First-principles data

m-HfO2, W_{Hf}-Zr_{Hf} complex, charge +1, spin 1/2, about C1 symmetry, nucleus: O with 1 W at 2.09 Å and 3 Hf at 2.19 to 2.31 Å, 2.09 Å from the atom with the most spin by r2SCAN on HSE06 geometries => ¹⁷O quadrupolar coupling constant C_Q -2.61 MHz, net spin within the atom's Voronoi cell 0.043 electrons
α-Al2O3 (R-3c, rhombohedral), Hf_{Al}-O_{i} complex, charge 0, spin 1/2, about C1 symmetry, nucleus: O with 2 O at 1.88 to 2.12 Å, 2 Al at 1.89 to 1.91 Å and 1 Hf at 2.08 Å, part of the defect, 1.88 Å from the atom with the most spin by r2SCAN on HSE06 geometries (remark: this charge is never the stable one) => ¹⁷O quadrupolar coupling constant C_Q -6.01 MHz, net spin within the atom's Voronoi cell 0.398 electrons